First-principles data

formula, symmetry, system, method, total spin-up minus spin-down population of the Be atoms [electrons], total spin-up minus spin-down population of the C atoms [electrons], total spin-up minus spin-down population of the Sc atoms [electrons], total spin-up minus spin-down population of the Si atoms [electrons]
4H-SiC, P63mc, "Be on Si's site next to Sc on Si's site, 4H polytype, charge 0, spin 1/2, on the quasi-cubic site of Si and the quasi-cubic site of Si, about C1 symmetry", r²SCAN on HSE06 geometries, 0.10, 0.72, 0.03, 0.15